First-principles data

Q: What does r2SCAN + spin-orbit coupling give for holes in the valence band of Zr3TiS8 (R-3m) (remark: The undoped crystal's own electrons and holes change the coefficient by 10 μV/K or more up to 10¹⁸ per cm³ at 600 K and up to 10¹⁹ at 900 K, and the second set's often at heavier doping and lower temperature too. Those values hang on the gap, and on giving electrons and holes the same relaxation time. r2SCAN usually makes a gap too narrow. HSE06 gives these bands a gap of 1.28 eV)?
A: The Seebeck coefficient (1e+18 cm⁻³ doping, 600 K) is 672 μV/K, the Seebeck coefficient (1e+19 cm⁻³ doping, 600 K) is 488 μV/K, the Seebeck coefficient (1e+20 cm⁻³ doping, 600 K) is 291 μV/K and the Seebeck coefficient (1e+21 cm⁻³ doping, 600 K) is 113 μV/K.

Q: What does r2SCAN + spin-orbit coupling give for conduction-band electrons in Li2TaO3 (C2/m) (remark: The undoped crystal's own electrons and holes change the coefficient by 10 μV/K or more up to 10¹⁸ per cm³ at 600 K and up to 10²⁰ at 900 K, and the second set's often at heavier doping and lower temperature too. Those values hang on the gap, and on giving electrons and holes the same relaxation time. r2SCAN usually makes a gap too narrow. HSE06 gives these bands a gap of 1.46 eV)?
A: The Seebeck coefficient (1e+18 cm⁻³ doping, 600 K) is -454 μV/K, the Seebeck coefficient (1e+19 cm⁻³ doping, 600 K) is -522 μV/K, the Seebeck coefficient (1e+20 cm⁻³ doping, 600 K) is -330 μV/K and the Seebeck coefficient (1e+21 cm⁻³ doping, 600 K) is -141 μV/K.

Task: estimate the r2SCAN + spin-orbit coupling result for holes in Bi2TeS5 (Cmcm) (remark: The undoped crystal's own electrons and holes change the coefficient by 10 μV/K or more up to 10¹⁹ per cm³ at 600 K and up to 10²⁰ at 900 K, and the second set's often at heavier doping and lower temperature too. Those values, of which some even have their sign reversed, hang on the gap, and on giving electrons and holes the same relaxation time. r2SCAN usually makes a gap too narrow. HSE06 gives these bands a gap of 0.59 eV).
Answer: Seebeck coefficient (1e+18 cm⁻³ doping, 600 K) -189 μV/K, Seebeck coefficient (1e+19 cm⁻³ doping, 600 K) 267 μV/K, Seebeck coefficient (1e+20 cm⁻³ doping, 600 K) 263 μV/K and Seebeck coefficient (1e+21 cm⁻³ doping, 600 K) 94 μV/K

Q: What does HSE06 + spin-orbit coupling give for holes in the valence band of monoclinic strontium monoaluminate (remark: The holes are so heavy that they may hop rather than move in bands, which the calculation assumes)?
A: The Seebeck coefficient (1e+18 cm⁻³ doping, 600 K) is 774 μV/K, the Seebeck coefficient (1e+19 cm⁻³ doping, 600 K) is 576 μV/K, the Seebeck coefficient (1e+20 cm⁻³ doping, 600 K) is 378 μV/K and the Seebeck coefficient (1e+21 cm⁻³ doping, 600 K) is 187 μV/K.

Task: estimate the r2SCAN + spin-orbit coupling result for conduction-band electrons in Sr3Ga2O6 (I4/mmm).
Answer: Seebeck coefficient (1e+18 cm⁻³ doping, 600 K) -483 μV/K, Seebeck coefficient (1e+19 cm⁻³ doping, 600 K) -289 μV/K and Seebeck coefficient (1e+20 cm⁻³ doping, 600 K) -122 μV/K

Task: estimate the HSE06 + spin-orbit coupling result for conduction-band electrons in elpasolite Rb2KBiF6 (remark: The electrons are so heavy that they may hop rather than move in bands, which the calculation assumes).
Answer: Seebeck coefficient (1e+18 cm⁻³ doping, 600 K) -793 μV/K, Seebeck coefficient (1e+19 cm⁻³ doping, 600 K) -595 μV/K, Seebeck coefficient (1e+20 cm⁻³ doping, 600 K) -396 μV/K and Seebeck coefficient (1e+21 cm⁻³ doping, 600 K) -190 μV/K

Q: What does r2SCAN + spin-orbit coupling give for holes in the valence band of MgHfNi2Bi2 (I-42d) (remark: The undoped crystal's own electrons and holes change the coefficient by 10 μV/K or more up to 10¹⁸ per cm³ at 300 K, up to 10¹⁹ at 600 K and up to 10²⁰ at 900 K, and the second set's often at heavier doping and lower temperature too. Those values hang on the gap, and on giving electrons and holes the same relaxation time. HSE06 gives these bands a gap of 0.26 eV)?
A: The Seebeck coefficient (1e+18 cm⁻³ doping, 600 K) is 48 μV/K, the Seebeck coefficient (1e+19 cm⁻³ doping, 600 K) is 140 μV/K, the Seebeck coefficient (1e+20 cm⁻³ doping, 600 K) is 146 μV/K and the Seebeck coefficient (1e+21 cm⁻³ doping, 600 K) is 70 μV/K.

Task: estimate the r2SCAN + spin-orbit coupling result for holes in the valence band of Bi3ScS6 (P21/m) (remark: The undoped crystal's own electrons and holes change the coefficient by 10 μV/K or more up to 10¹⁹ per cm³ at 900 K, and the second set's often at heavier doping and lower temperature too. Those values hang on the gap, and on giving electrons and holes the same relaxation time. r2SCAN usually makes a gap too narrow. HSE06 gives these bands a gap of 1.07 eV).
Answer: Seebeck coefficient (1e+18 cm⁻³ doping, 600 K) 597 μV/K, Seebeck coefficient (1e+19 cm⁻³ doping, 600 K) 407 μV/K, Seebeck coefficient (1e+20 cm⁻³ doping, 600 K) 216 μV/K and Seebeck coefficient (1e+21 cm⁻³ doping, 600 K) 80 μV/K

Task: estimate the r2SCAN + spin-orbit coupling result for conduction-band electrons in CaS3O10 (P21/c).
Answer: Seebeck coefficient (1e+18 cm⁻³ doping, 600 K) -579 μV/K, Seebeck coefficient (1e+19 cm⁻³ doping, 600 K) -382 μV/K, Seebeck coefficient (1e+20 cm⁻³ doping, 600 K) -192 μV/K and Seebeck coefficient (1e+21 cm⁻³ doping, 600 K) -37 μV/K

Q: What does HSE06 + spin-orbit coupling give for conduction-band electrons in Mg7SiN6 (Ibam)?
A: The Seebeck coefficient (1e+18 cm⁻³ doping, 600 K) is -421 μV/K, the Seebeck coefficient (1e+19 cm⁻³ doping, 600 K) is -230 μV/K and the Seebeck coefficient (1e+20 cm⁻³ doping, 600 K) is -80 μV/K.

Task: estimate the r2SCAN + spin-orbit coupling result for electrons in beta-Li2TiO3 (C2/c).
Answer: Seebeck coefficient (1e+18 cm⁻³ doping, 600 K) -770 μV/K, Seebeck coefficient (1e+19 cm⁻³ doping, 600 K) -572 μV/K, Seebeck coefficient (1e+20 cm⁻³ doping, 600 K) -375 μV/K and Seebeck coefficient (1e+21 cm⁻³ doping, 600 K) -188 μV/K

Q: What does HSE06 + spin-orbit coupling give for conduction-band electrons in BaLaAgTe2S (Cmcm)?
A: The Seebeck coefficient (1e+18 cm⁻³ doping, 600 K) is -503 μV/K, the Seebeck coefficient (1e+19 cm⁻³ doping, 600 K) is -308 μV/K and the Seebeck coefficient (1e+20 cm⁻³ doping, 600 K) is -133 μV/K.

Task: estimate the r2SCAN + spin-orbit coupling result for conduction-band electrons in AgHgVO4 (C2).
Answer: Seebeck coefficient (1e+18 cm⁻³ doping, 600 K) -650 μV/K, Seebeck coefficient (1e+19 cm⁻³ doping, 600 K) -452 μV/K, Seebeck coefficient (1e+20 cm⁻³ doping, 600 K) -260 μV/K and Seebeck coefficient (1e+21 cm⁻³ doping, 600 K) -108 μV/K

Task: estimate the HSE06 + spin-orbit coupling result for holes in the valence band of Mg2Cd2TeSe3 (C2).
Answer: Seebeck coefficient (1e+18 cm⁻³ doping, 600 K) 646 μV/K, Seebeck coefficient (1e+19 cm⁻³ doping, 600 K) 448 μV/K, Seebeck coefficient (1e+20 cm⁻³ doping, 600 K) 259 μV/K and Seebeck coefficient (1e+21 cm⁻³ doping, 600 K) 109 μV/K

Q: What does r2SCAN + spin-orbit coupling give for conduction-band electrons in scheelite-type hafnium orthosilicate (remark: The electrons are so heavy that they may hop rather than move in bands, which the calculation assumes)?
A: The Seebeck coefficient (1e+18 cm⁻³ doping, 600 K) is -843 μV/K, the Seebeck coefficient (1e+19 cm⁻³ doping, 600 K) is -644 μV/K, the Seebeck coefficient (1e+20 cm⁻³ doping, 600 K) is -446 μV/K and the Seebeck coefficient (1e+21 cm⁻³ doping, 600 K) is -247 μV/K.

Task: estimate the r2SCAN + spin-orbit coupling result for holes in the valence band of hexagonal lanthanum(III) hydroxide.
Answer: Seebeck coefficient (1e+18 cm⁻³ doping, 600 K) 638 μV/K, Seebeck coefficient (1e+19 cm⁻³ doping, 600 K) 440 μV/K, Seebeck coefficient (1e+20 cm⁻³ doping, 600 K) 249 μV/K and Seebeck coefficient (1e+21 cm⁻³ doping, 600 K) 104 μV/K

Q: What does HSE06 + spin-orbit coupling give for electrons in CaBi6O4(PO4)4 (P-1)?
A: The Seebeck coefficient (1e+18 cm⁻³ doping, 600 K) is -719 μV/K, the Seebeck coefficient (1e+19 cm⁻³ doping, 600 K) is -520 μV/K, the Seebeck coefficient (1e+20 cm⁻³ doping, 600 K) is -322 μV/K and the Seebeck coefficient (1e+21 cm⁻³ doping, 600 K) is -124 μV/K.

Task: estimate the r2SCAN + spin-orbit coupling result for conduction-band electrons in La2AgGaS5 (Cmc21).
Answer: Seebeck coefficient (1e+18 cm⁻³ doping, 600 K) -600 μV/K, Seebeck coefficient (1e+19 cm⁻³ doping, 600 K) -402 μV/K, Seebeck coefficient (1e+20 cm⁻³ doping, 600 K) -206 μV/K and Seebeck coefficient (1e+21 cm⁻³ doping, 600 K) -50 μV/K

Task: estimate the r2SCAN + spin-orbit coupling result for conduction-band electrons in SrSnF6 (Fm-3m).
Answer: Seebeck coefficient (1e+18 cm⁻³ doping, 600 K) -541 μV/K, Seebeck coefficient (1e+19 cm⁻³ doping, 600 K) -344 μV/K, Seebeck coefficient (1e+20 cm⁻³ doping, 600 K) -161 μV/K and Seebeck coefficient (1e+21 cm⁻³ doping, 600 K) -45 μV/K

Q: What does r2SCAN + spin-orbit coupling give for conduction-band electrons in calcium titanium oxide (CaTiO3) (Cmcm)?
A: The Seebeck coefficient (1e+18 cm⁻³ doping, 600 K) is -697 μV/K, the Seebeck coefficient (1e+19 cm⁻³ doping, 600 K) is -500 μV/K, the Seebeck coefficient (1e+20 cm⁻³ doping, 600 K) is -306 μV/K and the Seebeck coefficient (1e+21 cm⁻³ doping, 600 K) is -138 μV/K.

Task: estimate the HSE06 + spin-orbit coupling result for holes in the valence band of Ca2GeS3 (Immm).
Answer: Seebeck coefficient (1e+18 cm⁻³ doping, 600 K) 694 μV/K, Seebeck coefficient (1e+19 cm⁻³ doping, 600 K) 496 μV/K, Seebeck coefficient (1e+20 cm⁻³ doping, 600 K) 298 μV/K and Seebeck coefficient (1e+21 cm⁻³ doping, 600 K) 105 μV/K

Task: estimate the HSE06 + spin-orbit coupling result for electrons in CdBeS2 (Pmc21).
Answer: Seebeck coefficient (1e+18 cm⁻³ doping, 600 K) -412 μV/K, Seebeck coefficient (1e+19 cm⁻³ doping, 600 K) -221 μV/K and Seebeck coefficient (1e+20 cm⁻³ doping, 600 K) -75 μV/K

Task: estimate the r2SCAN + spin-orbit coupling result for holes in the valence band of SrAl2Ge2O8 (P-3) (remark: The holes are so heavy that they may hop rather than move in bands, which the calculation assumes).
Answer: Seebeck coefficient (1e+18 cm⁻³ doping, 600 K) 814 μV/K, Seebeck coefficient (1e+19 cm⁻³ doping, 600 K) 616 μV/K, Seebeck coefficient (1e+20 cm⁻³ doping, 600 K) 417 μV/K and Seebeck coefficient (1e+21 cm⁻³ doping, 600 K) 218 μV/K

Task: estimate the r2SCAN + spin-orbit coupling result for holes in ZnSc2S4 (Fd-3m) (remark: The undoped crystal's own electrons and holes change the coefficient by 10 μV/K or more up to 10¹⁸ per cm³ at 900 K, and the second set's often at heavier doping and lower temperature too. Those values hang on the gap, and on giving electrons and holes the same relaxation time. r2SCAN usually makes a gap too narrow. HSE06 gives these bands a gap of 1.53 eV).
Answer: Seebeck coefficient (1e+18 cm⁻³ doping, 600 K) 648 μV/K, Seebeck coefficient (1e+19 cm⁻³ doping, 600 K) 451 μV/K, Seebeck coefficient (1e+20 cm⁻³ doping, 600 K) 260 μV/K and Seebeck coefficient (1e+21 cm⁻³ doping, 600 K) 104 μV/K

Task: estimate the HSE06 + spin-orbit coupling result for conduction-band electrons in selenium monosulfide (SeS) (C2).
Answer: Seebeck coefficient (1e+18 cm⁻³ doping, 600 K) -652 μV/K, Seebeck coefficient (1e+19 cm⁻³ doping, 600 K) -455 μV/K, Seebeck coefficient (1e+20 cm⁻³ doping, 600 K) -265 μV/K and Seebeck coefficient (1e+21 cm⁻³ doping, 600 K) -110 μV/K

Task: estimate the r2SCAN + spin-orbit coupling result for conduction-band electrons in MgS2 (Pa-3).
Answer: Seebeck coefficient (1e+18 cm⁻³ doping, 600 K) -756 μV/K, Seebeck coefficient (1e+19 cm⁻³ doping, 600 K) -557 μV/K, Seebeck coefficient (1e+20 cm⁻³ doping, 600 K) -360 μV/K and Seebeck coefficient (1e+21 cm⁻³ doping, 600 K) -172 μV/K

Task: estimate the r2SCAN + spin-orbit coupling result for conduction-band electrons in B20 PtGa (remark: The undoped crystal's own electrons and holes change the coefficient by 10 μV/K or more up to 10²¹ per cm³ at 300 K, up to 10²¹ at 600 K and up to 10²¹ at 900 K, and the second set's often at heavier doping and lower temperature too. Those values, of which some even have their sign reversed, hang on the overlap, and on giving electrons and holes the same relaxation time. HSE06 gives these bands no gap).
Answer: Seebeck coefficient (1e+18 cm⁻³ doping, 600 K) 30 μV/K, Seebeck coefficient (1e+19 cm⁻³ doping, 600 K) 30 μV/K, Seebeck coefficient (1e+20 cm⁻³ doping, 600 K) 29 μV/K and Seebeck coefficient (1e+21 cm⁻³ doping, 600 K) 20 μV/K

Task: estimate the r2SCAN + spin-orbit coupling result for holes in LaCuMg2S4 (Cmcm).
Answer: Seebeck coefficient (1e+18 cm⁻³ doping, 600 K) 640 μV/K, Seebeck coefficient (1e+19 cm⁻³ doping, 600 K) 443 μV/K, Seebeck coefficient (1e+20 cm⁻³ doping, 600 K) 256 μV/K and Seebeck coefficient (1e+21 cm⁻³ doping, 600 K) 106 μV/K

Q: What does HSE06 + spin-orbit coupling give for holes in the valence band of BaSrCu2Se2F2 (P4mm)?
A: The Seebeck coefficient (1e+18 cm⁻³ doping, 600 K) is 641 μV/K, the Seebeck coefficient (1e+19 cm⁻³ doping, 600 K) is 444 μV/K, the Seebeck coefficient (1e+20 cm⁻³ doping, 600 K) is 254 μV/K and the Seebeck coefficient (1e+21 cm⁻³ doping, 600 K) is 100 μV/K.

Q: What does HSE06 + spin-orbit coupling give for electrons in YSe2 (P21/c)?
A: The Seebeck coefficient (1e+18 cm⁻³ doping, 600 K) is -325 μV/K, the Seebeck coefficient (1e+19 cm⁻³ doping, 600 K) is -269 μV/K and the Seebeck coefficient (1e+20 cm⁻³ doping, 600 K) is -97 μV/K.

Task: estimate the HSE06 + spin-orbit coupling result for conduction-band electrons in Li2SrTa2O7 (I4/mmm).
Answer: Seebeck coefficient (1e+18 cm⁻³ doping, 600 K) -561 μV/K, Seebeck coefficient (1e+19 cm⁻³ doping, 600 K) -363 μV/K, Seebeck coefficient (1e+20 cm⁻³ doping, 600 K) -176 μV/K and Seebeck coefficient (1e+21 cm⁻³ doping, 600 K) -41 μV/K

Q: What does r2SCAN + spin-orbit coupling give for conduction-band electrons in CsLiBr2 (P4/nmm)?
A: The Seebeck coefficient (1e+18 cm⁻³ doping, 600 K) is -454 μV/K, the Seebeck coefficient (1e+19 cm⁻³ doping, 600 K) is -261 μV/K and the Seebeck coefficient (1e+20 cm⁻³ doping, 600 K) is -100 μV/K.